{"compound": "CaAl3", "space_group": "Cmcm", "system": "no spin", "method": "r2SCAN", "energy of formation [eV per atom]": -0.24}
{"compound": "Cu4Al4TeS7", "space_group": "No. 1", "method": "SCAN", "energy of formation [eV per atom]": -0.86}
{"compound": "Ta3Nb4N8", "space_group": "P-6m2", "method": "r2SCAN", "energy of formation [eV per atom]": -1.17}
{"compound": "BiCuW2O8", "space_group": "P2/c", "method": "HSE06", "energy of formation [eV per atom]": -1.72}
{"compound": "ScAu2In", "space_group": "Cmcm", "method": "r2SCAN", "energy of formation [eV per atom]": -0.67}
{"compound": "Be2TiN2", "space_group": "No. 194", "method": "r2SCANh", "energy of formation [eV per atom]": -1.34}
{"compound": "Zr2Co2Ga3Al7", "space_group": "No. 28", "method": "r2SCAN", "energy of formation [eV per atom]": -0.49}
{"compound": "LaCeAl2O6", "space_group": "No. 155", "method": "r2SCAN+U", "energy of formation [eV per atom]": -3.70}
{"compound": "In8As6Te3", "space_group": "No. 157", "method": "r2SCAN+rVV10", "energy of formation [eV per atom]": -0.35}
{"compound": "Zr7TiNi8BAs7", "space_group": "No. 8", "method": "r2SCAN", "energy of formation [eV per atom]": -0.90}
{"compound": "CsTi2ZnBi5", "space_group": "No. 65", "method": "r2SCAN+rVV10", "energy of formation [eV per atom]": -0.27}
{"compound": "Y2HgSe4", "space_group": "Fd-3m", "method": "r2SCAN+rVV10", "energy of formation [eV per atom]": -1.61}